First-principles data

anatase titanium dioxide [I41/amd], H-on-O substitution, under the most favourable growth conditions for the dopant, Δμ_H = -0.71 eV and Δμ_O = -3.99 eV relative to the elemental phases by r²SCAN with HSE06 band edges (remark: not checked against measurements) => defect formation energy at the valence band maximum (q = +1) -2.46 eV, midgap formation energy -0.64 eV
BN [F-43m], interstitial Cr, in the growth that favours it most, with chemical potentials relative to the elements of 0 eV for Cr by r²SCAN with HSE06 band edges (remark: a lower state may be missing; not checked against measurements) => defect formation energy at the valence band maximum (q = +1) 10.44 eV, defect formation energy at the valence band maximum (q = 0) 13.48 eV, defect formation energy at the valence band maximum (q = -1) 19.46 eV, defect formation energy at the valence band maximum (q = -2) 25.08 eV, midgap formation energy 13.33 eV
aluminum antimonide, Mg-on-Al substitution, under the most favourable growth conditions for the dopant, Δμ_Mg = -0.82 eV and Δμ_Al = -0.48 eV relative to the elemental phases by r²SCAN+rVV10 with HSE06 band edges + a hydrogenic model with r²SCAN's band mass (remark: not checked against measurements) => defect formation energy at the valence band maximum (q = 0) 1.12 eV
indium nitride, Fe at an interstitial site, μ_Fe = -0.05 eV referenced to elemental Fe by r²SCAN with HSE06 band edges (remark: an unsure finite-size correction; a lower state may be missing; the defect may not keep this charge in a larger cell; not checked against measurements) => defect formation energy at the valence band maximum (q = +4) 0.71 eV